Q: What does rev-vdW-DF2 give for atomic Si on the Cu(100) surface (1.7 Si atoms/nm², most stable site) (remark: this method missed its lab check on pure metals)?
A: The adsorption energy of Si referenced to solid Si, negative if exothermic is 0.03 eV.

Task: estimate the rev-vdW-DF2 result for an adatom of sulfur on the CoSi2(110) surface terminated by a mixed cobalt–silicon layer (1.2 S atoms/nm², most stable site) (remark: this method missed its lab check on pure metals).
Answer: energy of adsorption per S atom from H2S gas with release of H2 gas (negative for an exothermic process) -1.34 eV